DFT results

- Sr2LaF7 (space group Imm2, orthorhombic): DFT-r2SCAN total magnetic moment per atom 0.00 μB/atom
- NaTaN2 (space group R-3m, rhombohedral): DFT-r2SCAN total magnetic moment per atom 0.00 μB/atom
- ordered K0.5Li1.5O (space group C2/m, monoclinic): DFT-r2SCAN total magnetic moment per atom 0.00 μB/atom
- NaMg2Zr2C (space group P-3m1, trigonal): DFT-r2SCAN total magnetic moment per atom 0.00 μB/atom
- LiY2Ru (space group P4/mmm): r2SCAN+rVV10 total magnetic moment per atom 0.00 μB/atom
- orthorhombic Sc2Mo3O12: DFT-r2SCAN total magnetic moment per atom 0.00 μB/atom
- chalcopyrite CuAlTe2: DFT-r2SCAN total magnetic moment per atom 0.00 μB/atom
- CoGaGe (space group P4/nmm, tetragonal): DFT-r2SCAN (remark: the magnetic order is undecided) total magnetic moment per atom 0.00 μB/atom
- Hg2AsCl2 (space group C2/m, monoclinic): r2SCAN+rVV10 total magnetic moment per atom 0.00 μB/atom
- LuI2 (space group P-3m1, trigonal): r2SCAN+rVV10 total magnetic moment per atom 0.00 μB/atom
- SrNi4Ga2 (space group P4_2/mnm, tetragonal): DFT-r2SCAN total magnetic moment per atom 0.00 μB/atom
- Zr2CBi2 (space group P-3m1, trigonal): DFT-r2SCAN total magnetic moment per atom 0.00 μB/atom
- VRe2Si2 (space group P4/mbm): DFT-r2SCAN total magnetic moment per atom 0.00 μB/atom
- CaI2 (space group P-3m1, trigonal): rev-vdW-DF2 total magnetic moment per atom 0.00 μB/atom
- Sc2Ir5BeB2 (space group P4/mbm, tetragonal): DFT-r2SCAN total magnetic moment per atom 0.00 μB/atom
- CsTh2Te6 (space group Amm2, orthorhombic): DFT-PBE total magnetic moment per atom 0.00 μB/atom